First-principles data

Within DD-PBE0 on HSE06 geometries, nitrogen replacing oxygen in bixbyite indium sesquioxide (charge +3, spin 1, about C1 symmetry, nucleus: In with 5 O at 2.09 to 2.19 Å, 2.62 Å from the atom with the most spin) is found to have a quadrupole coupling eQVzz/h of ¹¹⁵In of 295 MHz and a net spin on the atom (in its Voronoi cell) of 0.011 electrons.